When La4Sc (R-3m) (at 2 GPa) is calculated with HISS, the calculated bandgap energy is 0.00 eV.
When monoclinic ordered Hf0.75Zr0.25B (Cm) is calculated with r2SCAN, the calculated bandgap energy is 0.00 eV.
We ran HSE06 on cubic IrSbS (P213) (cell parameters taken from CoSbS) and found that its calculated bandgap energy is 1.88 eV.
When SrPtZnSi2 (F222) is calculated with HSE06, the calculated bandgap energy is 0.00 eV.
When Ta4SnC2P (P-6m2) is calculated with HSEsol, the calculated bandgap energy is 0.00 eV.
We ran DD-r2SCANH on monoclinic PbBiO2F (P21/m) (ε_[001] = -0.75%, uniaxial) and found that its calculated bandgap energy is 4.01 eV.
When antiperovskite Mg3NAs (Pm-3m) (at 2.5 GPa) is calculated with PBEsol0, the calculated bandgap energy is 3.00 eV.
We ran mBEEF on orthorhombic TaIr5 (Cmmm) (+1.5% equibiaxial strain in (001), other strain components zero) and found that its calculated bandgap energy is 0.00 eV.
We ran B1WC on monoclinic Ca2CuN2 (C2/m) and found that its calculated bandgap energy is 1.27 eV.
We ran PBEsol on orthorhombic V2B3 (Cmcm) and found that its calculated bandgap energy is 0.00 eV.
We ran r2SCAN+SOC on orthorhombic CsRbPdCl4 (Pmmm) and found that its calculated bandgap energy is 1.86 eV.
We ran PBEsol on TiO3 (R-3c) (on the lattice of IrO3) and found that its calculated bandgap energy is 0.00 eV.